Calculated properties

According to r2SCAN meta-GGA, triclinic Sr₂IrBiO₆ [P-1, No. 2] (remark: not the ground state; doubtful) has a net spin moment of 0.20 μB/atom. At the r²SCAN+SOC level, cubic Ba₂UMnS₆ [Fm-3m, No. 225] (+0.5% [110] uniaxial strain) shows a net spin moment of 0.49 μB/atom. According to HSE06 hybrid DFT, cubic UAs [Pm-3m, No. 221] has a net spin moment of 1.48 μB/atom. At the mTASK level, orthorhombic Fe₂PtAu₃Ir₂ [Pmmm, No. 47] shows a net spin moment of 1.19 μB/atom.